Simulation summary

We ran r2SCAN meta-GGA on TiCrCSi in #160 and found that its energy of formation is -0.33 eV/atom.
When Al$_4$TeSe$_2$S in #156 (cell parameters taken from Ga$_4$TeSe$_2$S) is calculated with HSEsol, the computed band gap is 1.50 eV.